Computed values

Compound  Symmetry  Functional  Result  observed
Fe2V2O7  C2/m  hybrid DFT (HSE06)  high-frequency relative permittivity 5.42; real part of the refractive index 2.33; birefringence 0.125; sub-gap reflectivity R 0.159; electronic polarisability 19.2 Å³ per formula unit  -
Lu2O3 (lutetium oxide)  R-3c  DFT (r2SCAN)  high-frequency relative permittivity 3.98; lattice contribution to the static dielectric constant 10.4; real part of the refractive index 1.99; birefringence 0.057; sub-gap reflectivity R 0.110; electronic polarisability 8.08 Å³ per formula unit  Lu2O3 (Ia-3): electronic permittivity 4, refractive index 1.93 (ceramic, at 532 nm)